compound; space group; method; K0 [GPa]
Cu2ZnSiTeS3; Cm, monoclinic; r2SCAN; 76
V3Mn4Al; Im-3m, cubic; r²SCAN+rVV10; 106
Cu2MgSnTe4; I-42m; r²SCAN+rVV10; 50
Hf6RePb2; P-62m, hexagonal; r²SCAN+rVV10; 122
Y4GeN3; P6_3/mmc, hexagonal; r2SCAN; 133
Sc2GeTe4; C2/m, monoclinic; r2SCAN; 37
Cu2Ga2TeS3; C2, monoclinic; r²SCAN+rVV10; 79
CsTe2O6; R-3m, rhombohedral; r2SCAN; 116